First-principles data

formula & functional & remark & silicon-hydrogen distance in the activated complex (bond being broken) [Å] & modulus of the imaginary harmonic frequency of the transition structure on a rigid slab [cm-1] & net Bader charge of the adsorbate at the transition state [e] & ZPE difference between transition state and initial state [eV] \\
\hline
bond scission in SiHF3* yielding SiF3* + H* on hexagonal MoSi2(10-11) terminated by Si atoms & rev-vdW-DF2 & the saddle is mainly another motion than the bond's breaking & 1.50 & 53 & -0.09 & -0.03 \\